Relaxed structures from a DFT study of a neutral P atom on Ge's site in clean Ge(001)-2×1, strained by −3.0% in its plane

They can include metastable forms and reference structures, such as a clean host or a free molecule. Learned potentials proposed many of the starting structures, and made any amorphous part.

A slab (Ge111H16P), relaxed in r2SCAN+rVV10 with the first 32 atoms held:
128
Lattice="10.975 0 0 0 10.975 0 0 0 32.5" pbc="T T F"
H 3.304 0.56 6
H 8.791 0.56 6
H 4.928 2.184 6
H 10.415 2.184 6
H 0.56 3.304 6
H 6.047 3.304 6
H 2.184 4.928 6
H 7.671 4.928 6
H 3.304 6.047 6
H 8.791 6.047 6
H 4.928 7.671 6
H 10.415 7.671 6
H 0.56 8.791 6
H 6.047 8.791 6
H 2.184 10.415 6
H 7.671 10.415 6
Ge 4.116 1.372 7.026
Ge 9.603 1.372 7.026
Ge 1.372 4.116 7.026
Ge 6.859 4.116 7.026
Ge 4.116 6.859 7.026
Ge 9.603 6.859 7.026
Ge 1.372 9.603 7.026
Ge 6.859 9.603 7.026
Ge 0 0 8.47
Ge 5.487 0 8.47
Ge 2.744 2.744 8.47
Ge 8.231 2.744 8.47
Ge 0 5.487 8.47
Ge 5.487 5.487 8.47
Ge 2.744 8.231 8.47
Ge 8.231 8.231 8.47
Ge 1.372 1.372 9.903
Ge 6.859 1.372 9.91
Ge 4.116 4.116 9.91
Ge 9.603 4.115 9.903
Ge 1.372 6.859 9.91
Ge 6.859 6.859 9.903
Ge 4.115 9.603 9.903
Ge 9.604 9.603 9.91
Ge 2.744 0 11.345
Ge 0 2.744 11.345
Ge 8.23 5.486 11.344
Ge 5.487 8.232 11.345
Ge 8.231 -0.001 11.357
Ge 5.488 2.744 11.358
Ge 2.744 5.487 11.358
Ge 0 8.231 11.357
Ge 4.11 1.368 12.793
Ge 9.608 1.376 12.791
Ge 1.367 4.109 12.793
Ge 6.865 4.12 12.794
Ge 4.121 6.865 12.793
Ge 9.598 6.853 12.791
Ge 1.377 9.608 12.792
Ge 6.854 9.597 12.793
Ge 0.006 0.006 14.24
Ge 2.734 2.733 14.244
Ge 8.242 2.752 14.242
Ge 5.493 5.495 14.242
Ge 10.968 5.481 14.24
Ge 2.755 8.242 14.242
Ge 8.22 8.217 14.241
Ge 5.481 10.969 14.24
Ge 1.37 1.367 15.706
Ge 6.861 1.373 15.66
Ge 4.113 4.116 15.661
Ge 9.607 4.117 15.705
Ge 1.374 6.861 15.657
Ge 6.855 6.857 15.709
Ge 4.119 9.607 15.706
Ge 9.601 9.598 15.655
Ge 5.487 2.745 17.102
Ge 2.744 5.493 17.105
Ge -0.001 8.229 17.1
Ge 8.228 10.966 17.097
Ge 0.004 2.744 17.167
Ge 8.229 5.481 17.167
Ge 5.486 8.234 17.171
Ge 2.744 10.973 17.17
Ge 9.581 1.341 18.562
Ge 4.137 1.399 18.576
Ge 1.399 4.141 18.578
Ge 6.833 4.09 18.581
Ge 4.087 6.844 18.582
Ge 9.624 6.878 18.571
Ge 1.354 9.57 18.575
Ge 6.881 9.627 18.581
Ge 5.495 0.021 20.034
Ge 8.179 2.673 20.021
Ge 2.804 2.805 20.04
Ge 0.02 5.508 20.031
Ge 5.466 5.475 20.034
Ge 8.281 8.271 20.032
Ge 10.959 10.953 20.018
Ge 2.692 8.183 20.053
Ge 1.391 1.389 21.359
Ge 9.575 4.09 21.357
Ge 6.851 6.899 21.386
Ge 4.114 9.578 21.397
Ge 9.627 9.617 21.546
Ge 6.848 1.34 21.567
Ge 4.12 4.165 21.584
Ge 1.351 6.828 21.579
Ge 2.763 0.034 22.806
Ge 10.963 2.728 22.796
Ge 8.22 5.478 22.793
Ge 5.446 8.197 22.865
Ge 5.522 2.779 23.055
Ge 2.755 5.525 23.114
Ge 10.953 8.219 23.055
Ge 8.202 10.91 23.051
P 6.894 4.263 24.281
Ge 4.011 1.418 24.445
Ge 9.493 1.518 24.372
Ge 1.413 3.945 24.415
Ge 9.393 6.913 24.441
Ge 1.519 9.573 24.4
Ge 4.222 6.89 24.497
Ge 6.952 9.349 24.461
Ge 0.649 0.718 25.235
Ge 10.225 4.766 25.155
Ge 4.825 10.223 25.205
Ge 8.384 3.191 25.894
Ge 5.896 5.703 25.942
Ge 3.145 8.579 26.04
Ge 2.363 2.358 26.104
Ge 7.737 7.66 26.139

A slab (Ge111H16P, net moment 1 μB), relaxed in r2SCAN+rVV10 with the first 32 atoms held:
128
Lattice="10.975 0 0 0 10.975 0 0 0 32.5" pbc="T T F"
H 3.304 0.56 6
H 8.791 0.56 6
H 4.928 2.184 6
H 10.415 2.184 6
H 0.56 3.304 6
H 6.047 3.304 6
H 2.184 4.928 6
H 7.671 4.928 6
H 3.304 6.047 6
H 8.791 6.047 6
H 4.928 7.671 6
H 10.415 7.671 6
H 0.56 8.791 6
H 6.047 8.791 6
H 2.184 10.415 6
H 7.671 10.415 6
Ge 4.116 1.372 7.026
Ge 9.603 1.372 7.026
Ge 1.372 4.116 7.026
Ge 6.859 4.116 7.026
Ge 4.116 6.859 7.026
Ge 9.603 6.859 7.026
Ge 1.372 9.603 7.026
Ge 6.859 9.603 7.026
Ge 0 0 8.47
Ge 5.487 0 8.47
Ge 2.744 2.744 8.47
Ge 8.231 2.744 8.47
Ge 0 5.487 8.47
Ge 5.487 5.487 8.47
Ge 2.744 8.231 8.47
Ge 8.231 8.231 8.47
Ge 1.372 1.372 9.904
Ge 6.859 1.372 9.91
Ge 4.115 4.116 9.91
Ge 9.604 4.115 9.904
Ge 1.371 6.86 9.91
Ge 6.859 6.859 9.904
Ge 4.116 9.602 9.904
Ge 9.603 9.604 9.91
Ge 2.745 0.001 11.342
Ge 0 2.742 11.343
Ge 8.231 5.487 11.341
Ge 5.487 8.229 11.343
Ge 8.232 0 11.355
Ge 5.488 2.746 11.354
Ge 2.743 5.488 11.355
Ge 0.001 8.232 11.354
Ge 4.112 1.369 12.79
Ge 9.607 1.376 12.794
Ge 1.367 4.11 12.791
Ge 6.865 4.122 12.792
Ge 4.119 6.864 12.794
Ge 9.598 6.855 12.789
Ge 1.377 9.61 12.791
Ge 6.855 9.597 12.79
Ge 0.007 0.005 14.237
Ge 2.735 2.734 14.235
Ge 8.241 2.756 14.236
Ge 5.493 5.493 14.237
Ge 10.968 5.482 14.231
Ge 2.753 8.245 14.236
Ge 8.222 8.22 14.234
Ge 5.484 10.97 14.231
Ge 1.369 1.372 15.701
Ge 6.865 1.37 15.656
Ge 4.117 4.108 15.659
Ge 9.605 4.122 15.7
Ge 1.373 6.86 15.651
Ge 6.853 6.861 15.701
Ge 4.118 9.613 15.699
Ge 9.605 9.593 15.656
Ge 8.242 -0.001 17.089
Ge 5.486 2.729 17.096
Ge 2.747 5.491 17.084
Ge 0 8.222 17.096
Ge 2.742 0.002 17.156
Ge 0.004 2.751 17.153
Ge 8.226 5.49 17.151
Ge 5.489 8.245 17.153
Ge 9.593 1.348 18.563
Ge 4.129 1.392 18.583
Ge 1.399 4.149 18.563
Ge 6.835 4.088 18.561
Ge 4.083 6.856 18.556
Ge 9.614 6.882 18.572
Ge 1.35 9.579 18.565
Ge 6.886 9.638 18.568
Ge 5.507 0.016 20.027
Ge 8.187 2.688 20.003
Ge 2.78 2.798 20.024
Ge 0.02 5.509 20.009
Ge 5.45 5.471 19.979
Ge 2.69 8.187 20.024
Ge 8.277 8.291 20.02
Ge 10.967 10.953 20.014
Ge 6.879 6.839 21.335
Ge 1.409 1.366 21.38
Ge 9.642 4.037 21.351
Ge 4.124 9.558 21.385
Ge 4.109 4.177 21.538
Ge 6.857 1.359 21.554
Ge 1.331 6.86 21.552
Ge 9.623 9.633 21.553
Ge 8.332 5.51 22.715
Ge 2.824 0.026 22.809
Ge 0.038 2.715 22.835
Ge 5.515 8.171 22.809
Ge 8.243 0.012 23.041
Ge 5.503 2.807 22.993
Ge 2.683 5.481 23.035
Ge 10.968 8.257 23.044
P 6.976 4.262 24.178
Ge 9.447 1.615 24.437
Ge 1.321 4.018 24.432
Ge 9.495 6.847 24.4
Ge 3.948 7.038 24.416
Ge 6.886 9.464 24.388
Ge 1.477 9.683 24.388
Ge 4 1.514 24.455
Ge 6.121 6.255 25.106
Ge 0.623 0.829 25.23
Ge 4.8 10.345 25.212
Ge 10.36 4.932 25.604
Ge 8.385 3.3 25.966
Ge 7.86 7.817 26.015
Ge 2.348 2.454 26.075
Ge 3.082 8.712 26.07
